Calculated properties

## HfTi2VO8 [Cm], (001)-plane biaxial strain: +3%
DFT-PBE results
average volume per atom: 13.2 Å3/atom

## Ba2SbTaO6 [Fm-3m]
PW91 results
average volume per atom: 15.9 Å3/atom

## MnZnTe2 [P-4m2], (001)-plane biaxial strain: +1.5%
DFT-PBEsol results
average volume per atom: 28.7 Å3/atom

## Ge2SiC [Pmm2], pressure: 12 GPa
DFT-PBEsol results
average volume per atom: 15.2 Å3/atom